DFT results

## Ba3 N3 Ru1 (P6_3/m, #176), neutral interstitial N, 28-atom supercell, elemental reference states
PBEsol results
defect formation energy: -0.2 eV